r2SCAN+rVV10 run on RbY7Te20 (rubidium yttrium telluride) (No. 20) finished: mean surface energy of the equilibrium morphology = 0.33 J/m^2, percentage of total facet area from the dominant form in the equilibrium morphology = 56 %
hybrid DFT (HSE06) run on K3SrCaY3Mn4O16 (No. 2) finished: computed energy gap = 1.62 eV
hybrid DFT (HSE06) run on KLi2AgP2O7 (No. 4) finished: computed energy gap = 4.99 eV
DFT (r2SCAN) run on Ba3V6O17(O2) (No. 1) finished: energy above the convex hull of competing phases = 46 meV atom⁻¹, atomization energy per atom = 5.84 eV/atom
DFT (r2SCAN) run on Rb2Sr2GeNb2O10 (I4/mmm) finished: ρ = 5.37 g cm⁻³, energy above the convex hull of competing phases = 21 meV atom⁻¹, atomization energy per atom = 5.70 eV/atom
r2SCAN+rVV10 run on YSi (yttrium monosilicide) (No. 141) finished: volume per atom = 21.6 Å3/atom
DFT (r2SCAN) run on Hf12Pb5B6Bi4 (P-62m), (0001) surface (remark: on (0001), next to Bi and Pb) finished: r2SCAN H2(g) dissociative chemisorption barrier = 1.74 eV, H2 dissociation TS energy (r2SCAN) = 1.74 eV, r²SCAN co-adsorption energy of adjacent H2 fragments = 1.46 eV
DFT (PBEsol) run on Rh3In5AlTe (rhodium indium aluminum telluride) (No. 42), (100) surface plane finished: surface energy σ = 1.10 J/m^2
hybrid DFT (HSE06) run on Na2Sr2HgPo2Te (No. 166) finished: computed energy gap = 1.54 eV
r2SCAN+rVV10 run on Rb3Sc8S12 (rubidium scandium sulfide) (No. 10) finished: shear modulus G = 32 GPa, Young's modulus (Y) = 81 GPa
DFT (r2SCAN) run on OsSeS (No. 146) finished: volume per atom = 16.3 Å3/atom
DFT (r2SCAN) run on Na2Nb3O6 (sodium niobium oxide) (No. 193), (0001) surface plane finished: work function Φ = 1.27 eV